Compound, Symmetry, Case, Functional, Result
CaK2H2I2, P4/mmm, -, SevenNet-0+D3(BJ) (machine-learned potential), elastic constant C11 33.23 GPa; elastic constant C12 14.93 GPa; elastic constant C13 1.58 GPa; elastic constant C33 25.92 GPa; elastic constant C44 -2.49 GPa
LaMg2PO2, I4/mmm, -, SevenNet-l3i5 (machine-learned potential), elastic constant C11 -477.6 GPa; elastic constant C12 763.0 GPa; elastic constant C13 30.59 GPa; elastic constant C33 125.6 GPa; elastic constant C44 18.17 GPa
Cd2BaPAs, P4mm, -, PET-OMat-S+D3(BJ) (machine-learned potential), elastic constant C11 79.89 GPa; elastic constant C12 16.04 GPa; elastic constant C13 28.51 GPa; elastic constant C33 63.15 GPa; elastic constant C44 -10.36 GPa
MnCl2, P42/nmc, same cell size and shape as ZnCl2, PBE+D3(BJ), elastic constant C11 46.91 GPa; elastic constant C12 12.26 GPa; elastic constant C13 20.26 GPa; elastic constant C33 28.19 GPa; elastic constant C44 7.21 GPa; largest spin moment on one atom 4.276 μB